DFT results

* Lu4Ba3O9 (R32, rhombohedral): vdW-DF-cx m_e* 0.48 m0
* Al3As2Sb (P63mc): GGA-PBEsol (remark: without LO-TO splitting) highest phonon wavenumber at q = 0 (without LO–TO splitting) 375 cm-1
* Sn3HfS6Se2 (R-3m, rhombohedral): PET-MAD-S 1.6 (machine-learned potential) lowest optical phonon frequency at Γ (imaginary shown as negative) 55.01 cm-1, κ_l,avg (300 K) 4.828 W m⁻¹ K⁻¹, lattice thermal conductivity κ_⊥ (normal to c) at 300 K 4.161 W m⁻¹ K⁻¹, phonon thermal conductivity along the c-axis at 300 K 6.162 W m⁻¹ K⁻¹, average lattice thermal conductivity of the isotopically pure crystal at 300 K 4.888 W m⁻¹ K⁻¹
* TlRbKI3 (C2/c, monoclinic): SOGGA (remark: doubtful) direction-averaged hole mass m_h (harmonic mean) 0.853 m0
* NaK3N4F2 (Cm, monoclinic): r²SCAN V/N 17 Å³/atom
* HfTi3CN (Amm2): GGA-PBEsol lowest optical phonon frequency at Γ (imaginary shown as negative) 80.93 cm-1
* CaSnN2O8 (C2/m): HSE crystallographic density D_x 3.920 g/cc, average nearest-neighbour interatomic distance 1.494 Å, length of lattice vector a 7.568 Å, unit cell dimension b 4.882 Å, c-axis lattice parameter 7.233 Å, angle between the a and c axes of the conventional cell 93.54 °
* Au3K2Cs (P4/mmm, tetragonal), on the lattice of CsRb2Au3: DFT-LDA (remark: doubtful: the gap is so narrow that the bands may be crossed or inverted) theoretical electronic band gap 0.1 eV
* BiAuKRb (P21/m, monoclinic): r²SCAN mean Bi-site bond distance (CN = 2) 2.746 Å
* Lu3YBa4O10 (C2, monoclinic): r²SCAN m_e* 0.53 m0
* Ga2AlZr6N3 (C2/m, monoclinic): r²SCAN mean bond length at the Ga site for 12-fold coordination 3.094 Å, mean bond length at the Al site for 12-fold coordination 3.097 Å
* Al3CaGe (Cm, monoclinic): GGA-PBEsol average distance from the Al site to its first coordination shell 2.867 Å